First-principles data

Task: estimate the PBEsol on HSE06 geometries result for an N dangling bond (backed by two Si and one Al) (charge -1; 1.1 Å into the amorphous Si3N4 from the interface at the metal face (0001) of Al0.25Ga0.75N; nearest its centre are N at 0.0 Å, Si at 1.7 Å and Si at 1.7 Å) in a stack of Si₃N₄/Al₀.₂₅Ga₀.₇₅N (polar faces) (remark: atoms' shifts narrowly missed their lab check; one small model of the interface).
Answer: initial-state N 1s binding-energy shift caused by the defect (one atom 3.5 Å from the defect's centre, the lower in value of 2 sorts there) -0.51 eV and initial-state N 1s binding-energy shift caused by the defect (one atom 3.5 Å from the defect's centre, the higher in value of 2 sorts there) -0.37 eV

Task: estimate the PBEsol on HSE06 geometries result for interstitial H (charge +1; 2.3 Å into the Al0.25Ga0.75N from the interface at the N face (000-1) of GaN; nearest its centre are H at 0.0 Å, N at 1.0 Å and Ga at 1.9 Å) in a stack of coherently strained Al₀.₂₅Ga₀.₇₅N on GaN(0001) (remark: atoms' shifts narrowly missed their lab check; one small model of the interface; the alloy is an ordered stand-in).
Answer: initial-state N 1s binding-energy shift caused by the defect (one atom 1.0 Å from the defect's centre) 0.74 eV, initial-state Ga 2p binding-energy shift caused by the defect (one atom 1.9 Å from the defect's centre) 1.17 eV, initial-state Al 2p binding-energy shift caused by the defect (one atom 2.3 Å from the defect's centre) 0.32 eV, initial-state Ga 2p binding-energy shift caused by the defect (mean over 2 atoms 2.4 Å from the defect's centre) 0.36 eV, initial-state N 1s binding-energy shift caused by the defect (one atom 2.6 Å from the defect's centre) 0.60 eV and initial-state N 1s binding-energy shift caused by the defect (mean over 2 atoms 2.7 Å from the defect's centre) 0.59 eV

Q: What does PBEsol on r2SCAN geometries give for interstitial O (3.2 Å into the electrode from the electrode's outer plane; nearest its centre are O at 0.0 Å, Ta at 2.0 Å and Ta at 2.0 Å) in a stack of metal-insulator-metal stack (amorphous HfO₂, TaN(001) electrodes, O excess of 4.8 atoms/nm²) (remark: atoms' shifts narrowly missed their lab check; one small model of the interface; the stack has a lower, rebuilt form; includes a wider rearrangement of the stack)?
A: The initial-state N 1s binding-energy shift caused by the defect (one atom 3.2 Å from the defect's centre) is 0.23 eV, the initial-state Ta 4f binding-energy shift caused by the defect (one atom 3.3 Å from the defect's centre) is -0.08 eV, the initial-state Ta 4f binding-energy shift caused by the defect (one atom 3.4 Å from the defect's centre, the lower in value of 2 sorts there) is -0.05 eV, the initial-state Ta 4f binding-energy shift caused by the defect (one atom 3.4 Å from the defect's centre, the higher in value of 2 sorts there) is 0.07 eV, the initial-state Ta 4f binding-energy shift caused by the defect (mean over 2 atoms 3.5 Å from the defect's centre) is -0.23 eV and the initial-state N 1s binding-energy shift caused by the defect (one atom 3.5 Å from the defect's centre) is -0.12 eV.

Task: estimate the PBEsol on r2SCAN geometries result for interstitial O (1.8 Å into the amorphous SiO2 from the electrode's outer plane; nearest its centre are O at 0.0 Å, Si at 1.6 Å and Ti at 1.8 Å) in a stack of amorphous SiO2 between TiN(001) electrodes with 1.7 more O per nm² (remark: atoms' shifts narrowly missed their lab check; one small model of the interface).
Answer: initial-state N 1s binding-energy shift caused by the defect (mean over 2 atoms 2.9 Å from the defect's centre) -0.05 eV, initial-state N 1s binding-energy shift caused by the defect (one atom 3.1 Å from the defect's centre) -0.13 eV, initial-state O 1s binding-energy shift caused by the defect (one atom 3.2 Å from the defect's centre) 0.01 eV, initial-state Ti 2p binding-energy shift caused by the defect (one atom 3.3 Å from the defect's centre) 0.04 eV, initial-state Ti 2p binding-energy shift caused by the defect (one atom 3.4 Å from the defect's centre) 0.05 eV and initial-state Ti 2p binding-energy shift caused by the defect (one atom 3.7 Å from the defect's centre) 0.02 eV

Q: What does PBEsol on HSE06 geometries give for an N dangling bond (backed by two Si and one Ga) (charge +1; 1.3 Å into the amorphous Si3N4 from the interface at the Ga face (0001) of GaN; nearest its centre are N at 0.0 Å, Si at 1.7 Å and Si at 1.8 Å) in a stack of Si₃N₄/GaN (polar faces) (remark: atoms' shifts narrowly missed their lab check; one small model of the interface; includes a wider rearrangement of the stack)?
A: The initial-state N 1s binding-energy shift caused by the defect (one atom 2.9 Å from the defect's centre) is 0.37 eV, the initial-state N 1s binding-energy shift caused by the defect (one atom 3.0 Å from the defect's centre, the 3rd highest in value of 3 sorts there) is -0.07 eV, the initial-state N 1s binding-energy shift caused by the defect (one atom 3.0 Å from the defect's centre, the 2nd highest in value of 3 sorts there) is 0.10 eV, the initial-state N 1s binding-energy shift caused by the defect (one atom 3.0 Å from the defect's centre, the highest in value of 3 sorts there) is 0.24 eV, the initial-state Ga 2p binding-energy shift caused by the defect (one atom 3.1 Å from the defect's centre) is 0.80 eV and the initial-state N 1s binding-energy shift caused by the defect (one atom 3.1 Å from the defect's centre) is 0.11 eV.

Task: estimate the PBEsol on r2SCAN geometries result for F on N's site (in the electrode's outer plane; nearest its centre are F at 0.0 Å, Ti at 2.3 Å and Ti at 2.3 Å) in a stack of TiN(001)/m-HfO₂(010)/TiN(001) stack (remark: atoms' shifts narrowly missed their lab check; one small model of the interface; the stack has a lower, rebuilt form).
Answer: initial-state N 1s binding-energy shift caused by the defect (mean over 3 atoms 3.0 Å from the defect's centre, the higher in value of 2 sorts there) 0.11 eV, initial-state O 1s binding-energy shift caused by the defect (mean over 2 atoms 3.1 Å from the defect's centre) 0.12 eV and initial-state N 1s binding-energy shift caused by the defect (one atom 3.1 Å from the defect's centre) 0.04 eV

Q: What does PBEsol on r2SCAN geometries give for interstitial H (1.0 Å outside the electrode's outer plane against the amorphous HfO2; nearest its centre are H at 0.0 Å, N at 1.0 Å and O at 2.2 Å) in a stack of amorphous HfO2 and amorphous SiO2 between TiN(001) electrodes with 1.7 more O per nm² (remark: atoms' shifts narrowly missed their lab check; one small model of the interface; the stack has a lower, rebuilt form)?
A: The initial-state N 1s binding-energy shift caused by the defect (one atom 1.0 Å from the defect's centre) is 0.16 eV, the initial-state O 1s binding-energy shift caused by the defect (mean over 2 atoms 2.2 Å from the defect's centre) is 0.10 eV, the initial-state O 1s binding-energy shift caused by the defect (one atom 2.3 Å from the defect's centre) is 0.10 eV, the initial-state Ti 2p binding-energy shift caused by the defect (one atom 2.4 Å from the defect's centre) is -0.03 eV, the initial-state Ti 2p binding-energy shift caused by the defect (mean over 2 atoms 2.5 Å from the defect's centre) is -0.08 eV and the initial-state Ti 2p binding-energy shift caused by the defect (one atom 2.6 Å from the defect's centre) is -0.09 eV.

Q: What does PBEsol on HSE06 geometries give for an N vacancy with added F (charge +2; 1.4 Å into the GaN from the interface at the Ga face (0001) of GaN; nearest its centre are F at 0.0 Å, Ga at 2.1 Å and Ga at 2.1 Å) in a stack of SiO₂/GaN (polar faces) (remark: atoms' shifts narrowly missed their lab check; one small model of the interface)?
A: The initial-state N 1s binding-energy shift caused by the defect (mean over 2 atoms 3.1 Å from the defect's centre, the 3rd highest in value of 3 sorts there) is 0.82 eV, the initial-state N 1s binding-energy shift caused by the defect (mean over 2 atoms 3.1 Å from the defect's centre, the 2nd highest in value of 3 sorts there) is 0.91 eV, the initial-state N 1s binding-energy shift caused by the defect (one atom 3.1 Å from the defect's centre, the highest in value of 3 sorts there) is 1.21 eV, the initial-state N 1s binding-energy shift caused by the defect (one atom 3.2 Å from the defect's centre) is 0.88 eV, the initial-state N 1s binding-energy shift caused by the defect (one atom 3.3 Å from the defect's centre) is 1.04 eV and the initial-state N 1s binding-energy shift caused by the defect (one atom 3.4 Å from the defect's centre, the lower in value of 2 sorts there) is 0.76 eV.